First-principles data

rev-vdW-DF2 run on elementary step SiH2N(CH3)2(ad) → N(CH3)2(ad) + SiH2(ad) on TiSi(210) terminated by Si atoms (axis order b < c < a) (remark: this method missed its lab check) finished: energy barrier for the surface reaction from the adsorbed initial state = 0.81 eV
optB88-vdW//r2SCAN+rVV10 run on clean (0001) surface of ruthenium, reaction Ru(tmm)(CO)3 → Ru(tmm)(CO)2* + CO* (Ru(tmm)(CO)3 = tricarbonyl(trimethylenemethane)ruthenium) at a full inhibitor layer of trimethylamine (bound by NMe3 → C3H8N* + ½ H2; 3.2 per nm²), 1.57 nm² surface unit cell (remark: not checked against measurements; other bonds change too; the inhibitors move aside, over an unknown barrier) finished: E(adsorbed products) − E(separated reactants) = -1.51 eV